[r²SCAN+rVV10] monoclinic Ba12FeSi3S20 (Pm, no. 6): elastic tensor component C44 = 23.1 GPa, elastic tensor component C55 = 21.5 GPa, elastic tensor component C66 = 24.8 GPa, elastic tensor component C15 = 1.5 GPa, elastic tensor component C25 = 1.0 GPa, elastic tensor component C35 = 0.8 GPa
[DFT (r2SCAN)] orthorhombic GdNi2Hg (Pmma, no. 51): Hg 5d orbital occupancy per atom = 9.9, mean energy of the filled mercury 5d states measured from the Fermi level = -7.87 eV
[DFT (r2SCAN)] V5GaSn2 (I4/mcm): ΔE_f = -0.16 eV atom⁻¹
[DFT (r2SCAN)] Mg6Ag5In (Immm): density of states at the Fermi level = 0.25 per eV per atom
[DFT (r2SCAN)] rhombohedral ScTaMn4 (R3m, no. 160): density of states at the Fermi level with spin-orbit coupling = 0.56 per eV per atom, cohesive energy with SOC = 4.11 eV atom⁻¹
[DFT (r2SCAN)] tetragonal ordered LaZn2In0.5Al1.5 (P-4m2, no. 115): interband imaginary permittivity ε″ at 3 eV = 17, interband imaginary permittivity ε″ at 5 eV = 8.3
[DFT (r2SCAN)] Zr4GeN2 (Cmcm): B_0 = 182 GPa
[r²SCAN+rVV10] tetragonal Ag2CuGeTe4 (I-4, no. 82): CIE L* = 55, CIELAB a* = 6, CIE b* = -8, colour coordinate C* (CIELAB) = 9
[DFT (r2SCAN)] tetragonal Hf3Ag2 (I4/mmm, no. 139): reflectivity at 450 nm = 51 %, reflectivity at 550 nm = 54 %, reflectivity at 633 nm = 57 %, reflectivity at 650 nm = 56 %
[DFT (r2SCAN)] TiVSnC (P-3m1): position of the reflectivity dip = 560 nm, dip reflectance = 44 %
[r²SCAN+rVV10] Cs2ThCl8 (C2/m): ΔE_f = -2.07 eV atom⁻¹
[DFT (r2SCAN)] tetragonal CaCoAs2 (P4/nmm, no. 129): Co quadrupolar coupling constant C_Q (absolute value) = 18.6 MHz, frequency of the uppermost Co NQR line = 3.95 MHz
[DFT (r2SCAN)] tetragonal GaRhMoO6 (P4_2nm, no. 102): EFG V_zz (Ga) = 1.10 ×10²¹ V/m², Ga quadrupolar asymmetry parameter η_Q = 0.10, Ga quadrupolar coupling constant C_Q (absolute value) = 4.54 MHz, frequency of the uppermost Ga NQR line = 2.27 MHz, EFG V_zz (Rh) = 2.39 ×10²¹ V/m², Rh quadrupolar asymmetry parameter η_Q = 0.10
[DFT (r2SCAN)] tetragonal Sr2MgZn2 (P4/mbm, no. 127): unscreened free-electron (Drude) plasma energy = 4.09 eV, minimum unscreened ħω_p over polarizations = 3.86 eV, lowest plasmon excitation energy = 9.88 eV, plasmonic quality factor −ε_1/ε_2 at 633 nm = 1.5, solar-weighted absorptance of an optically thick sample = 30 %, T_lum (film thickness 10 nm) = 51 %
[r²SCAN+rVV10 shifted to the HSE06 gap] monoclinic C6H18Cl4P2Si (P2_1/c, no. 14): refractive index at 589 nm for light polarized at 44° to a = 1.75, refractive index n along [010] at λ = 589 nm = 1.75, n (λ = 589 nm, E at 32° to c) = 1.77
[DFT (r2SCAN)] monoclinic BaCa2Ag2 (P2_1/m, no. 11): optical dielectric constant (real part, 633 nm) = -8.2, imaginary dielectric function ε_2(633 nm) = 8.2
[r²SCAN+rVV10] monoclinic La4OsRhCl2 (P2/m, no. 10): unscreened free-electron (Drude) plasma energy = 2.95 eV, minimum unscreened ħω_p over polarizations = 1.11 eV, lowest plasmon excitation energy = 11.09 eV, solar-weighted absorptance of an optically thick sample = 60 %, T_lum (film thickness 10 nm) = 41 %, hyperbolic bandwidth = 0.16 eV
[DFT (r2SCAN)] monoclinic FeRh2Ir8 (C2/m, no. 12): shear elastic modulus = 196 GPa, elastic modulus (E) = 492 GPa, Poisson coefficient = 0.25, density ρ = 19.5 g/cc, B = 334 GPa, Ranganathan–Ostoja-Starzewski anisotropy index = 0.26
[DFT (r2SCAN)] tetragonal CsNa2VO4 (I-42m, no. 121): in-plane (ab) electron effective mass = 2.0 m0, m_e* along c = 2.3 m0
[r²SCAN+rVV10] orthorhombic Ca3Sn2S7 (Ima2, no. 46): ΔE_hull = 55 meV/atom, cohesive energy of the solid = 4.37 eV atom⁻¹, density ρ = 3.06 g/cc, formation energy with SOC = -1.446 eV atom⁻¹
[DFT (r2SCAN)] orthorhombic La4ScAg3 (Pmmm, no. 47): shear elastic modulus = 17.0 GPa, elastic modulus (E) = 45.5 GPa, Poisson coefficient = 0.34, density ρ = 6.74 g/cc, B = 47.9 GPa, Ranganathan–Ostoja-Starzewski anisotropy index = 1.1
[r²SCAN+rVV10] cubic Rb4Pa3US12 (Im-3m, no. 229): max. atomic-sphere spin moment m_s = 1.17 μ_B
[DFT (r2SCAN)] orthorhombic HfTi2Rh (Immm, no. 71): cell volume per atom = 17.1 Å3/atom
[r²SCAN+U] Cs2NaFeF6 (Fm-3m): bulk-to-shear modulus ratio = 1.98, longitudinal sound velocity v_L = 3.94 km s⁻¹, transverse sound velocity = 2.16 km s⁻¹, average elastic wave velocity v_m = 2.41 km s⁻¹, T_D = 282 K, κ_min = 0.71 W/(m K)
[r²SCAN+U] monoclinic NaCuScCl6 (C2, no. 5): cell volume per atom = 24.0 Å3/atom
[r²SCAN+rVV10] orthorhombic PdPTe (Pbcn, no. 60): mean atoms-in-molecules (AIM) charge on Pd = -0.07 e, mean atoms-in-molecules (AIM) charge on P = -0.03 e, mean atoms-in-molecules (AIM) charge on Te = 0.10 e
[DFT (r2SCAN)] LiAc2SbS6 (P21/c): cell volume per atom = 23.7 Å3/atom
[hybrid DFT (HSE06)] orthorhombic Ru3IrO8 (Immm, no. 71): highest Ru on-site moment magnitude within atom-centered spheres = 1.07 μ_B, highest Ir on-site moment magnitude within atom-centered spheres = 0.40 μ_B
[r²SCAN+rVV10] monoclinic K2ThCl8 (C2/m, no. 12): calculated lowest direct bandgap including spin-orbit interaction = 3.24 eV
[DFT (r2SCAN)] orthorhombic Hf2Ti4In2C (Immm, no. 71): plasma energy = 2.08 eV, root-mean-square Fermi velocity = 2.21 ×10⁵ m/s, ρ_0λ product = 26.0 ×10⁻¹⁶ Ω m², ω_p,min = 1.42 eV, largest intraband plasma frequency = 2.78 eV, ρ × λ (best axis) = 14.5 ×10⁻¹⁶ Ω m²
[DFT (r2SCAN)] NaMgP (P4/nmm): bulk-to-shear modulus ratio = 1.63, longitudinal sound velocity v_L = 6.03 km s⁻¹, transverse sound velocity = 3.50 km s⁻¹, average elastic wave velocity v_m = 3.89 km s⁻¹, T_D = 417 K, κ_min = 0.94 W/(m K)
[r²SCAN+rVV10] orthorhombic Y2SnAs (Cmcm, no. 63): average interband ε₂ between 800 and 2500 nm = 13